First-principles data

Calculations on Ca4MnS5 [I-4] with r2SCAN+rVV10, with HSE06's ε∞ yield a highest vibration at Γ, with the longitudinal shift of 356 cm⁻¹. With r2SCAN+U+rVV10, with HSE06's ε∞, we obtain for Mn3WO6 [R-3] a highest vibration at Γ, with the longitudinal shift of 809 cm⁻¹ and a total width of the hyperbolic ranges of 218 cm⁻¹. With r2SCAN, with HSE06's ε∞, we obtain for Gd3AlO6 [Cmc21] a highest vibration at Γ, with the longitudinal shift of 789 cm⁻¹. Calculations on FeSb3(PO4)6 [R3] with r2SCAN+U, with HSE06's ε∞ yield a highest vibration at Γ, with the longitudinal shift of 1284 cm⁻¹ and a polar coupling factor 1/ε∞ − 1/ε0 of 0.212.